Simulation summary

Within QSGW, kesterite-type ZnAg$_{2}$GeS$_{4}$ is found to have an E$_{g}$^dir (QSGW) of 2.91 eV. When ZnAg2GeS4 (tetragonal, I-42m) is measured, the band gap is 2.5 eV.